Calculated properties

When an O atom (bonded to 1 In and 2 Zn; to 1 In, 1 Ga and 2 Zn without the defect; 2.14 Å from the defect) at an O vacancy (charge 0; the missing O was bonded to 1 In, 1 Ga and 1 Zn; nearest metals Zn at 1.6 Å, Ga at 1.8 Å, In at 2.5 Å, Zn at 2.6 Å and In at 3.1 Å) in InGaZnO₄ (amorphous, low density, 5.24 g/cm³) is calculated with r2SCAN (remark: not checked against measurements; a learned potential made the glass; with the core hole its sign may differ), the O 1s binding energy shift in the initial-state approximation, relative to the O mean in the pristine film is -0.31 eV and the defect-induced initial-state shift in the O 1s binding energy of the same atom is -0.82 eV.